{"compound": "α-cristobalite SiO2(101) at a hydroxyl coverage of 4.9 nm⁻² (one OH per silanol Si)", "system": "reaction O-AlEt2* + OH → O-AlEt(CH2CH2)* + H2O (hydrogen abstraction by a radical; following O-H* + AlEt3 → O-AlEt2* + C2H6; the grafted Al is bonded to one O and one OH of the surface), simulation box cross-sectional area: 1.63 nm2", "method": "rev-vdW-DF2//r2SCAN+rVV10", "remark": "not checked against measurements; no saddle was found", "overall barrier (largest rise from any state to a later one, desorption included) [eV]": 0.47}